- TaNbCN in P4/mmm, tetragonal: PET-MAD-S 1.6 (machine-learned potential) formation energy -0.90 eV/atom
- La3TiAl2O9 in P4/mmm, +3% biaxial strain in the (001) plane, other dimensions held: PBE density of states within about 0.4 eV of the Fermi level 0.172 states/eV per atom, spin polarisation near the Fermi level 44.36 %, largest spin moment on one atom 0.630 μB
- Pd5NiTe6 in P-3m1, trigonal, -2.25% axial strain along [0001] at fixed cross-section: MS2 density of states within about 0.4 eV of the Fermi level 0.550 states/eV per atom
- La2Sc2GeSi in I4mm: PBE density of states within about 0.2 eV of the Fermi level 1.238 states/eV per atom
- TaWMo6 in Pm, monoclinic, (001)-plane biaxial strain: +1%: PBE density of states within about 0.2 eV of the Fermi level 0.553 states/eV per atom
- MgHfTiO5 in Amm2, orthorhombic, -1.2% axial strain in the [001] direction: SevenNet-0 (machine-learned potential) volume 12.6 Å³/atom
- Al2Cu in P-3m1: EAM (force field) lowest optical phonon at the zone centre (negative if imaginary) 138.8 cm⁻¹
- RbBr2F in P4/mmm, tetragonal: TPSS hole mass (harmonic mean over directions) 1.682 m_e
- GaAl2N3 in P63mc, hexagonal: revPBE+D3(BJ) electron effective mass 0.26 m_e
- TiS2 (titanium disulfide) in P63/mmc, hexagonal, pressurized to 4 GPa: GFN1-xTB (tight binding) (remark: doubtful) enthalpy relative to the P42/nmc structure 151.9 meV/atom
- Ca6GaN5 in P63/mcm: r2SCAN+D3(BJ) volume 17.0 Å³/atom
- BiSb3Se2Te4 in R3m, rhombohedral, (0001)-plane biaxial strain: -3%: PBE+D3(BJ) volume 29.3 Å³/atom
- Cu2CdWO4 in I4mm, tetragonal: PBEsol volume 15.9 Å³/atom
- beta-PbO2 in P42/mnm: PBE lowest optical phonon at the zone centre (negative if imaginary) 43.88 cm⁻¹
- Cr3ZrCN3 in P3m1, trigonal: PET-OMat-S (machine-learned potential) (remark: without LO-TO splitting) highest zone-center phonon 731 cm-1
- Ni8In2Se in P4/mmm, tetragonal: LDA formation energy -0.13 eV/atom